Computed values

Crystal	Symmetry	Functional	Result
VCoRhGe	No. 119	r2SCAN	density of electronic states at ε$_F$ 0.34 per eV per atom
RbFe(HPO3)2	P63mc	r²SCAN+U shifted to the HSE06 gap	long-wavelength refractive index 1.68; high-frequency dielectric constant ε$_∞$ 2.81; refractive index at 589 nm 1.71; birefringence in the long-wavelength limit 0.063; birefringence at 589 nm 0.073; Abbe number 27
Ba$_2$MgIn	No. 63	r2SCAN	G-modulus 13.2 GPa; Young's modulus of elasticity 33.0 GPa; Poisson's ratio 0.25; density 4.44 g/cc; bulk modulus −V(∂P/∂V) 22.3 GPa; A$_U$ 0.69
HfFe$_4$Sn	No. 216	r2SCAN	Hf 5d PDOS at E$_F$ (states/eV/Hf atom) 1.02; Fe 3d PDOS at E$_F$ (states/eV/Fe atom) 1.01; Sn 5s PDOS at E$_F$ (states/eV/Sn atom) 0.052; Sn 5p PDOS at E$_F$ (states/eV/Sn atom) 0.78
LaMgAu4In2	R-3m	r2SCAN	calculated band gap with SOC 0.00 eV
YCu2Al	R-3m	r2SCAN	unscreened Drude ħω_p 5.15 eV; smallest principal value of unscreened ħω_p 3.75 eV; first (lowest) plasmon energy 13.85 eV; −ε′/ε″ (633 nm) 0.49; solar absorptance α$_s$ (opaque) 35 %; visible light transmission (VLT) through a 10 nm film 35 %
Hf$_2$Zn	No. 140	r2SCAN	EFG tensor eigenvalue V$_{zz}$ for Hf 12.4 ×10²¹ V/m²; electric field gradient asymmetry η at the hafnium nucleus 0.56; absolute value of the nuclear quadrupole coupling constant of hafnium 1008 MHz; highest Hf NQR frequency 209 MHz; EFG tensor eigenvalue V$_{zz}$ for Zn 5.59 ×10²¹ V/m²; electric field gradient asymmetry η at the zinc nucleus 0.00
C$_{14}$H$_{15}$ClO$_2$	No. 4	r²SCAN+rVV10	Cl 3p orbital occupancy per atom 5.1; occupied Cl 3p band centre relative to the VBM -2.92 eV
AlTiV$_2$O$_6$	No. 146	r²SCAN+U	mean Al Bader volume 3.3 Å^3; mean Ti Bader volume 7.1 Å^3; mean V Bader volume 8.4 Å^3; mean O Bader volume 11.9 Å^3
BaNiCuAs$_2$	No. 119	r2SCAN	density of electronic states at ε$_F$ 0.57 per eV per atom
Sc$_6$Zn$_2$Al	No. 71	r2SCAN	net magnetization 0.0 μ_B/atom
Y12Co6Ni	Im-3	r2SCAN	site-projected magnetic moment of Y 0.15 Bohr magnetons; site-projected magnetic moment of Co -0.94 Bohr magnetons; site-projected magnetic moment of Ni -0.13 Bohr magnetons